Computed values

Calculations on Y₄ZnInO (Cmcm) with r²SCAN yield an Y 4d contribution to N(EF) in states per eV per Y atom of 0.58, a Zn 3d contribution to N(EF) in states per eV per Zn atom of 0.007, an In 5s contribution to N(EF) in states per eV per In atom of 0.009, an In 5p contribution to N(EF) in states per eV per In atom of 0.26 and an O 2p contribution to N(EF) in states per eV per O atom of 0.011.